First-principles data

## GaSe-like GaTe monolayer supported by a monolayer of polar α-phase In<sub>2</sub>Se<sub>3</sub>, 1×1 on 1×1 cells, the polar layer strained to fit, as the polar layer's dipole switches from away from GaSe-type GaTe to toward it
rev-vdW-DF2 with spin-orbit coupling results
remark: not checked against measurements
change in the mean electrostatic potential at GaSe-type GaTe's atoms relative to the polar layer's: 0.844 V